DFT results

the first transition state in the aqueous cleavage of the Sn-N bond of SnF3-NHSn(OH)3 (a cluster model of the oxidised surface of a nitride of Sn) by HF with H3O⁺, 3 further explicit waters, etchant at 1 mol/L, its parts already together, a path on which the metal first binds the new group; at this point: Sn-F forms and 2 H transfers by ωB97M-V/SMD//B3LYP-D4 → Sn-N WBO (bond to leaving group) 0.52, IAO charge on the central Sn atom 2.11 e, IAO charge on the leaving N -0.94 e